Computed values

Ba<sub>5</sub>Ag<sub>6</sub>C<sub>32</sub> (space group P2/m)
functional: r2SCAN, for its lowest face
surface energy: 0.24 J/m²
work function: 2.55 eV